With PBEsol + non-self-consistent spin-orbit coupling on rescaled r2SCAN geometries, we obtain for a free-standing 3.12 nm thick (001) film of WSi2 (I4/mmm) (24 atomic layers, both faces Si-terminated and cut 1.29 Å above the next W layer, 300 K, current along [010]) (remark: not checked against measurements) a ballistic conductance per width of 8.44 G₀/nm, a ballistic conductance per cross-sectional area of 0.210 ×10¹⁵ S/m², a ratio to the bulk's ballistic conductance per area of 1.60 and a ratio to the bulk's conductivity (at the same constant relaxation time) of 1.10.

Calculations on a free-standing (112) nanofilm (thickness 0.91 nm) of Al3Ti (I4/mmm, No. 139) (D022 structure, 4 atomic planes, 300 K, transport direction [1-10]) with RPBE on rescaled r2SCAN geometries (remark: not checked against measurements; functionals differ widely on its moments) yield a ballistic conductance per width (Fermi level shifted by -0.2 eV) of 6.34 G₀/nm, a ballistic conductance per width (Fermi level shifted by -0.1 eV) of 5.51 G₀/nm, a ballistic conductance per width (Fermi level shifted by +0.1 eV) of 4.08 G₀/nm and a ballistic conductance per width (Fermi level shifted by +0.2 eV) of 4.25 G₀/nm.

Calculations on a free-standing (100) nanofilm (thickness 1.5 nm) of Nb3Al (Pm-3n, No. 223) (11 atomic planes ending in Al/Nb at each surface, along whichever <100> direction in the film plane conducts better, 300 K) with PBEsol + non-self-consistent spin-orbit coupling on rescaled r2SCAN geometries (remark: not checked against measurements; functionals differ widely on its moments) yield a ballistic conductance per width (Fermi level shifted by -0.2 eV) of 7.98 G₀/nm, a ballistic conductance per width (Fermi level shifted by -0.1 eV) of 7.47 G₀/nm, a ballistic conductance per width (Fermi level shifted by +0.1 eV) of 6.73 G₀/nm and a ballistic conductance per width (Fermi level shifted by +0.2 eV) of 6.64 G₀/nm.

With PBEsol on rescaled r2SCAN geometries, we obtain for a free-standing (10-10) nanofilm (thickness 0.8 nm) of Pt2Al3 (P-3m1, No. 164) (7 atomic layers, Al-terminated on both sides, T = 300 K, transport along [1-210]) (remark: not checked against measurements) a ballistic conductance per width (Fermi level shifted by -0.2 eV) of 3.29 G₀/nm, a ballistic conductance per width (Fermi level shifted by -0.1 eV) of 3.05 G₀/nm, a ballistic conductance per width (Fermi level shifted by +0.1 eV) of 2.99 G₀/nm and a ballistic conductance per width (Fermi level shifted by +0.2 eV) of 4.71 G₀/nm.